Simulation summary

formula, symmetry, method, remark, bulk/shear modulus ratio, longitudinal sound velocity [km/s], v_t [km/s], average speed of sound [km/s], Debye temperature θ_D [K], "κ_ph,min [W m⁻¹ K⁻¹]", measured
lithium indium sulfide (LiInS2), "Pna2_1, No. 33", r²SCAN, -, 2.24, 4.33, 2.29, 2.56, 269, 0.62, -
Ca3YCo8P8, "P4/mmm, No. 123", r²SCAN, "metallic, and in good metals electrons carry most of the heat", 1.19, 6.58, 4.14, 4.56, 564, 1.4, -
ZnO, P3m1, r²SCAN, -, 3.62, 5.99, 2.69, 3.03, 397, 1.2, "ZnO (P63mc): longitudinal speed of sound 6.4 km/s (300 K); ZnO (wurtzite, P63mc): transverse speed of sound 2945 m/s, Debye temperature 415.8 K (single crystal, 293 K, from elastic constants, ultrasonic pulse)"
Ni4Rh3, "C2/m, No. 12", r²SCAN, "metallic, and in good metals electrons carry most of the heat", 2.14, 5.91, 3.17, 3.54, 458, 1.3, -